Calculated properties

Q: What does DD-PBE0 on HSE06 geometries give for a Fe atom occupying a Si lattice site in beta-Si3N4 (P6_3/m) (charge -2, spin 2, about Cs symmetry, nucleus: N with 2 Si at 1.64 to 1.65 Å and 1 Fe at 1.95 Å, 1.95 Å from the atom with the most spin, mean of 2 alike)?
A: The ¹⁴N isotropic hyperfine coupling constant is 1.39 MHz, the b(¹⁴N) in A∥ = a + 2b is -0.50 MHz, the ¹⁴N quadrupole coupling constant e²qQ/h is 1.11 MHz and the spin density integrated over the atom's Voronoi cell is 0.065 electrons.

Q: What does PBEsol on HSE06 geometries give for N on the Ga site in GaN (charge -1, spin 1/2, about Cs symmetry, nucleus: N with 3 Ga at 1.85 to 1.86 Å, 2.65 Å from the atom with the most spin)?
A: The ¹⁴N isotropic hyperfine coupling constant is 14.5 MHz, the b(¹⁴N) in A∥ = a + 2b is 4.03 MHz, the ¹⁴N quadrupole coupling constant e²qQ/h is -1.77 MHz and the spin density integrated over the atom's Voronoi cell is 0.083 electrons.